Computed values

| Crystal | Symmetry | Case | Method | Strain energy [meV per atom] | Average in-plane stress (tensile positive) [GPa] |
|---|---|---|---|---|---|
| AgCuAl₂O₄ | P6̄m2 | biaxially strained by -0.5% in the (0001) plane | PBEsol | 0.818 | -1.830 |